DFT results

According to PET-MAD-S 1.6 (machine-learned potential), TiNb2Cu (space group P4mm, tetragonal) has a modulus of rigidity (Hill average) of 39.92 GPa, a VRH-averaged elastic modulus E of 108.9 GPa, an elastic constant C11 of 177.8 GPa, an elastic constant C12 of 139.6 GPa, an elastic constant C13 of 94.50 GPa and an elastic constant C33 of 186.7 GPa.
At the MACE-MPA-0 (machine-learned potential) level, Sr3YAu4Al4 (space group Pm, monoclinic) shows a modulus of rigidity (Hill average) of 22.33 GPa, a VRH-averaged elastic modulus E of 58.78 GPa, a largest normal-mode wavenumber at the simulation cell's Brillouin-zone center of 233.2 1/cm, an energy of mixing ΔE_mix (reference states: SrAuAl and YAuAl, both in space group Pnma) of 21.90 meV per atom, a Poisson's ratio from the Hill-averaged bulk and shear moduli of 0.316 and a v_L (polycrystal) of 3.353 km/s.
According to PET-MAD-S 1.6 (machine-learned potential), Nb3VRh4In2 (space group Amm2, orthorhombic) has a modulus of rigidity (Hill average) of 42.33 GPa, a VRH-averaged elastic modulus E of 117.2 GPa, a largest normal-mode wavenumber at the simulation cell's Brillouin-zone center of 240.3 1/cm, an energy of mixing ΔE_mix (reference states: V2Rh2In and Nb2Rh2In, both in space group I4/mmm) of 23.91 meV per atom, a Poisson's ratio from the Hill-averaged bulk and shear moduli of 0.384 and a v_L (polycrystal) of 4.772 km/s.
According to PET-OMAD-S (machine-learned potential), LaInSe2 (space group R-3m, rhombohedral) has a modulus of rigidity (Hill average) of 11.97 GPa, a VRH-averaged elastic modulus E of 33.06 GPa, a Poisson's ratio from the Hill-averaged bulk and shear moduli of 0.381, a v_L (polycrystal) of 3.306 km/s, a transverse acoustic velocity v_T in polycrystalline form of 1.450 km/s and a Debye temperature Θ_D from the average sound velocity of 156.8 K.
At the PET-MAD-S 1.6 (machine-learned potential) level, Al5Ga3N4P4 (space group P1) shows a modulus of rigidity (Hill average) of 73.69 GPa, a VRH-averaged elastic modulus E of 184.4 GPa, a largest normal-mode wavenumber at the simulation cell's Brillouin-zone center of 669.0 1/cm, an energy of mixing ΔE_mix (reference states: Ga2NP and Al2NP, both in space group Cm) of 37.58 meV per atom, a Poisson's ratio from the Hill-averaged bulk and shear moduli of 0.251 and a H_V (empirical estimate) of 11.13 GPa.
According to MACE-MPA-0 (machine-learned potential), LiRuO3 (space group Pnma) has a modulus of rigidity (Hill average) of 69.39 GPa, a VRH-averaged elastic modulus E of 177.4 GPa, a Poisson's ratio from the Hill-averaged bulk and shear moduli of 0.278, a v_L (polycrystal) of 6.549 km/s, a transverse acoustic velocity v_T in polycrystalline form of 3.629 km/s and a Debye temperature Θ_D from the average sound velocity of 561.8 K.
At the SevenNet-l3i5 (machine-learned potential) level, LaPt2Si2 (space group Fmmm, orthorhombic) shows a modulus of rigidity (Hill average) of 35.80 GPa, a VRH-averaged elastic modulus E of 98.47 GPa, an elastic constant C11 of 181.6 GPa, an elastic constant C12 of 80.89 GPa, an elastic constant C13 of 120.1 GPa and an elastic constant C33 of 197.7 GPa.
According to r²SCAN, AgCd2TlS4 (space group I-42m, tetragonal) has a modulus of rigidity (Hill average) of 14.56 GPa, a VRH-averaged elastic modulus E of 40.28 GPa, an elastic constant C11 of 68.52 GPa, an elastic constant C12 of 53.02 GPa, an elastic constant C13 of 52.09 GPa and an elastic constant C33 of 67.34 GPa.
At the SevenNet-l3i5 (machine-learned potential) level, YInN2 (space group Pmmm, orthorhombic) shows a modulus of rigidity (Hill average) of 80.21 GPa, a VRH-averaged elastic modulus E of 205.9 GPa, a largest normal-mode wavenumber at the simulation cell's Brillouin-zone center of 516.2 1/cm, a Poisson's ratio from the Hill-averaged bulk and shear moduli of 0.283, a v_L (polycrystal) of 6.213 km/s and a transverse acoustic velocity v_T in polycrystalline form of 3.417 km/s.
According to SevenNet-l3i5 (machine-learned potential), Cr3Au5 (space group Cmmm, orthorhombic) (remark: not the ground state; doubtful: it relaxed to a cell whose proportions differ from the given one's by over 8%) has a modulus of rigidity (Hill average) of 28.42 GPa, a VRH-averaged elastic modulus E of 79.38 GPa and a Poisson's ratio from the Hill-averaged bulk and shear moduli of 0.397.
According to PET-OMat-S (machine-learned potential), Sr2FeCoN4 (space group Cmc21, orthorhombic) has a modulus of rigidity (Hill average) of 32.02 GPa, a VRH-averaged elastic modulus E of 85.93 GPa, a largest normal-mode wavenumber at the simulation cell's Brillouin-zone center of 805.3 1/cm, an energy of mixing ΔE_mix (reference states: SrFeN2 and SrCoN2, both in space group Cmce) of -14.29 meV per atom, a Poisson's ratio from the Hill-averaged bulk and shear moduli of 0.342 and a v_L (polycrystal) of 5.128 km/s.
At the r²SCAN level, ScGa2F9 (space group P-3m1, trigonal) shows a modulus of rigidity (Hill average) of 54.60 GPa, a VRH-averaged elastic modulus E of 141.8 GPa, a transverse acoustic velocity v_T in polycrystalline form of 3.998 km/s and a Debye temperature Θ_D from the average sound velocity of 546.4 K.